DFT results

monoclinic Pb3SiC in Cm, No. 8 by SevenNet-l3i5 (machine-learned potential) (remark: doubtful: it relaxed to a cell whose proportions differ from the given one's by over 8%) -> E_f 0.78 eV per atom
TiCrAl6 in P4/mmm by DFT-PBEsol -> E_f -0.27 eV per atom
tetragonal Ni3CoPtFe5 in P4mm, No. 99, biaxially strained by +0.8% in the (001) plane by DFT-PBEsol -> magnetic moment 1.70 Bohr magnetons per atom
hexagonal VNb2C in P63/mmc, No. 194 by SevenNet-l3i5 (machine-learned potential) -> elastic stiffness coefficient c44 38.08 GPa, Poisson's ratio νH in the Hill approximation 0.373, isotropic aggregate VP 5.744 km/s, shear sound speed (polycrystalline) 2.588 km/s, θD^el 357.5 K
SrPd2GaAl in I-4m2 by MACE-MPA-0 (machine-learned potential) -> Voigt–Reuss–Hill shear modulus 21.29 GPa, Hill Young's modulus EH 57.50 GPa, elastic stiffness coefficient c11 91.63 GPa, elastic stiffness coefficient c12 38.58 GPa, elastic stiffness coefficient c13 58.39 GPa, elastic stiffness coefficient c33 84.53 GPa
TeAs2 in P-3m1 by r²SCAN+D4 -> E_f 0.05 eV per atom
trigonal Cr2Se3 in P-31c, No. 163, biaxially strained by +1% in the (0001) plane by DFT (r2SCAN) -> calculated band gap 0.00 eV
trigonal Nb3TiS4Se4 in P3m1, No. 156 by HSE06+D3(BJ) -> average volume per atom 19.6 Å³/atom
MnCu4ZnGaSn in P4/mmm by DFT (LDA) -> D(E) averaged from about 0.2 eV below to about 0.2 eV above EF 0.346 states/eV per atom, spin polarization around the Fermi energy -22.89 %, maximum site-projected spin moment 3.184 μ_B
tetragonal Mg4KAs3 in P4/mmm, No. 123 by PET-OMat-S (machine-learned potential) -> E_f -0.63 eV per atom
trigonal Al5Ni4Cu in P3m1, No. 156, 2 GPa by AM05 -> D(E) averaged from about 0.2 eV below to about 0.2 eV above EF 0.513 states/eV per atom
trigonal Zn2Cd3MgS6 in P3m1, No. 156, constrained to the MgCd3Zn2Se6 lattice by PET-OMAD-S+D3(BJ) (machine-learned potential) -> Voigt–Reuss–Hill shear modulus 21.49 GPa, Hill Young's modulus EH 53.85 GPa, elastic stiffness coefficient c11 64.58 GPa, elastic stiffness coefficient c12 23.75 GPa, elastic stiffness coefficient c13 17.89 GPa, elastic stiffness coefficient c33 79.64 GPa